Simulation summary

[PBE0@PBE] zinc-blende ZnS: calculated band gap = 3.90 eV; vs lab value: band gap = 3.7 eV (zincblende, 300 K)
[DFT-PBE] tetragonal PdNiGeSi (space group P4mm), ε_biax = -0.8% in the (100) plane: density of states within about 0.2 eV of the Fermi level = 0.309 states/eV per atom, energy relative to the unstrained cell = 0.241 meV/atom, mean in-plane stress, positive in tension = -0.718 GPa